Computed values

At the r²SCAN level, the strontium magnesium germanide SrMg₂Ge₂ [I4/mmm, No. 139] shows a density of 4.015 g cm⁻³, an average distance from each atom to its closest neighbor of 2.822 Å, an a of 4.514 Å, a c-axis length of 11.43 Å and a mean Ge–neighbor distance (5 nearest neighbors) of 2.714 Å.
At the vdW-DF-C09 level, LaRhPdBiAs [P4/nmm, No. 129] shows a N(E) within ~0.4 eV of E_F of 0.454 states/eV per atom.